Computed values

r²SCAN predicts that an O atom (of a hydroxyl; neighbours Zn at 2.00 Å (which has 4 O), Ga at 2.17 Å (5 O), In at 2.17 Å (5 O); H at 0.977 Å; 0.98 Å from the defect) at interstitial H (charge -1; as a hydroxyl; nearest metals Zn at 2.3 Å, In at 2.6 Å, In at 2.7 Å, In at 2.8 Å and Ga at 2.9 Å) in low-density a-InGaZnO4 model with ρ = 4.75 g·cm⁻³ (remark: such values missed their lab check; a learned potential made the glass; metals trap two of the electrons, and in HSE06 such forms are almost never as stable as charge +1; includes a lasting rearrangement of the glass) has an electric quadrupole coupling constant C_Q of the O-17 nucleus of -6.25 MHz and an EFG asymmetry parameter η of 0.29.